{"formula": "TiTaO4", "sg": "I-4m2", "case": "(100) surface, 3.9 Å film", "xc": "GGA-PBE", "work function φ [eV]": 3.89}
{"formula": "Zr2Ti2TeSe7", "case": "two-dimensional crystal", "xc": "GGA-PBEsol", "work function φ [eV]": 5.23}
{"formula": "WMoO6", "sg": "Amm2", "case": "sheet, 2 layers", "xc": "vdW-DF2", "remark": "doubtful", "work function φ [eV]": 8.02}
{"formula": "rhombohedral RuIr (11-20)", "sg": "R-3m", "case": "9.4 Å slab", "xc": "GGA-PBE", "work function φ [eV]": 4.71}